Computed values

(010)-oriented Ba6NO3F2 surface (space group C2/m), 17.6 Å film by DFT-HSE06 → work function 2.35 eV
Ca2Ga3Al, (010) film, about 9 Å thick (on the ordered crystal's own axes), with In for the outermost Al by DFT-r2SCAN → work function 3.76 eV
(001)-oriented MgSc3Zn surface (space group Cmcm), 9.4 Å film by DFT-r2SCAN → work function 3.56 eV
Zr2TiAl3 (space group P63/mmc), (10-10) surface, 14.0 Å film by BEEF-vdW → work function 4.05 eV
(100)-oriented PdNi4 surface (space group I4/mmm), 8.9 Å film by DFT-PBEsol → work function 4.70 eV
(100)-oriented WPt2Ni surface (space group I4/mmm), 9.5 Å film by MGGAC → work function 5.36 eV
(100)-oriented B5P2AsSb2 surface (space group C2), 3.8 Å film by SG4 (remark: doubtful) → work function 4.48 eV
ZrPS (space group P4/nmm), (100) surface, 3.6 Å film by DFT-HSE06 (remark: doubtful: this k-mesh is coarse for a metal) → work function 4.70 eV
(11-20)-oriented RbWCl6 surface (space group R-3m), 9.5 Å film by DFT-r2SCAN → work function 5.27 eV
MoTe2, Al atom occupying a Mo lattice site in a sheet, 25% Al by DFT-HSE06 (remark: doubtful) → work function 4.95 eV
TiNiSb (space group F-43m), (110) surface, 6.2 Å film by DFT-HSE06 → work function 4.28 eV
(001)-oriented Ag3In surface (space group Pmmn), 10.2 Å film by TM → work function 4.27 eV